low-density amorphous InGaZnO4 (5.24 g/cm³), O atom (neighbours Zn at 1.83 Å (which has 3 O), Zn at 1.86 Å (4 O), Zn at 1.91 Å (4 O); 2.89 Å from the defect) at an O vacancy (charge +2; the missing O was bonded to 1 In, 1 Ga and 1 Zn; nearest metals Zn at 2.2 Å, Ga at 3.0 Å, Zn at 3.4 Å, In at 3.4 Å and Zn at 3.4 Å) by HSE06 on r2SCAN geometries (remark: such values missed their lab check; a learned potential made the glass; the structure isn't a minimum in HSE06; includes a lasting rearrangement of the glass) => quadrupole coupling C_Q of ¹⁷O 4.61 MHz, field-gradient asymmetry η 0.31
amorphous InGaZnO_x (In/Ga/Zn molar ratio 2/1/1), O atom (bonded to 1 Ga and 2 Zn at 1.88 to 1.91 Å), undefected host, quenched structure no. 5 by r2SCAN with semicore states (remark: such values missed their lab check; a learned potential made the glass) => quadrupole coupling C_Q of ¹⁷O 4.80 MHz
indium zinc oxide (amorphous, 1 In per 1 Zn), O atom (bonded to 1 In and 3 Zn at 1.93 to 2.24 Å), undefected host, quenched structure no. 2 by r2SCAN (remark: such values missed their lab check; a learned potential made the glass) => quadrupole coupling C_Q of ¹⁷O 1.54 MHz, field-gradient asymmetry η 0.52